InGaZnO$_4$ in a low-density amorphous state at 5.53 g/cm³, O atom (bonded to 1 In, 2 Ga and 1 Zn; 3.73 Å from the defect) at an O vacancy (charge 0; the missing O was bonded to 1 In and 2 Ga; nearest metals Ga at 1.6 Å, In at 1.7 Å, Ga at 2.5 Å, Zn at 3.0 Å and Ga at 3.5 Å); DFT-r2SCAN (remark: not checked against measurements; a learned potential made the glass; with the core hole its sign may differ); O 1s binding energy shift without final-state effects, relative to the O average in the defect-free film 0.24 eV; O 1s binding energy shift without final-state effects, relative to the same atom in the absence of the defect -0.15 eV